crystal  symmetry  functional  remark  enthalpy of mixing ΔH_mix from the P4222 end members CsRbHgTe and CsKHgTe [meV per atom]
Cs4KRb3Hg4Te4  P222  revM06  doubtful: it includes the strain energy of another functional's geometry  2.762